Simulation summary

Task: estimate the evGW0@r2SCAN result for Hf3S4Se2 [P3m1, #156].
Answer: calculated smallest valence-to-conduction band gap at the same k-point 2.615 eV

Q: What does MACE-MPA-0 (machine-learned potential) give for Ba2CuO3 [Immm, #71] (remark: without LO-TO splitting)?
A: The top zone-centre optical mode is 440 cm-1.